Computed values

When the aqueous half-reaction [SnF4(OH)2]²⁻ + 2 H⁺ + 2 e⁻ ⇌ [SnF4]²⁻ + 2 H2O is calculated with DLPNO-CCSD(T)/CBS//B3LYP-D4 plus ωB97M-V/SMD solvation with no outer waters (remark: the same calculation in ωB97M-V/SMD missed its lab check; the method's mean absolute error on like measurements is 0.29 V), the standard reduction potential vs. SHE is -0.17 V.

We ran LC-ωPBE-D3(BJ)/SMD//B3LYP-D4 with no outer waters and a literature proton hydration energy on the single-electron reduction of the [NiCl2(H2O)4]⁺ cation to its neutral form in water (remark: the same calculation in ωB97M-V/SMD missed its lab check; the method's mean absolute error on like measurements is 0.44 V; spin-contaminated) and found that its standard reduction potential vs. SHE is 2.19 V.

We ran ωB97M-V/SMD//B3LYP-D4 with no outer waters on the aqueous half-reaction [CrO2Cl2(H2O)2] + 3 H⁺ + 3 e⁻ ⇌ [CrCl2(OH)(H2O)3] (remark: this method missed its lab check; the method's mean absolute error on like measurements is 0.49 V) and found that its standard reduction potential vs. SHE is 1.79 V.

When the aqueous half-reaction [SnCl2(H2O)4]²⁺ + 2 e⁻ ⇌ [SnCl2(H2O)2] + 2 H2O is calculated with LC-ωPBE-D3(BJ)/SMD//B3LYP-D4 with no outer waters and a literature proton hydration energy (remark: the same calculation in ωB97M-V/SMD missed its lab check; the method's mean absolute error on like measurements is 0.44 V), the standard reduction potential vs. SHE is 0.70 V.

We ran r²SCAN-D4/SMD//B3LYP-D4 with no outer waters on the reduction [SnF(OH)4(H2O)]⁻ + 2 H⁺ + 2 e⁻ → [SnF(OH)2]⁻ + 3 H2O in aqueous solution (remark: the same calculation in ωB97M-V/SMD missed its lab check; the method's mean absolute error on like measurements is 0.26 V) and found that its standard reduction potential vs. SHE is 0.17 V.